DFT results

bilayer of H-WSeTe (Se-W-Te from the bottom) in AbA BcB stacking, stacking notation starts at the bottom, capitals mark anions by HSE06 on r2SCAN+rVV10 geometries (remark: not checked against measurements) -> absolute K-point VBM position (referenced to the vacuum above) -4.273 eV, layer-resolved VBM weight (layer 1, numbered bottom to top) 100 %, layer-resolved VBM weight (layer 2, numbered bottom to top) 0.00 %, CB edge position (K point) vs. top vacuum level -3.109 eV, contribution of layer 1 from the bottom to the conduction band minimum 0.00 %, contribution of layer 2 from the bottom to the conduction band minimum 100 %
α-In2Se3-type Ga2SSe2 monolayer ordered S-Ga-Se-Ga-Se upward, reversed form (fourfold metal above) on the polar form's lattice, polar form being the one with its fourfold metal below by r2SCAN (remark: not checked against measurements) -> VBM energy with the top-side vacuum level set to zero -5.090 eV, conduction-band minimum (CBM) measured from the upper-surface vacuum level -3.427 eV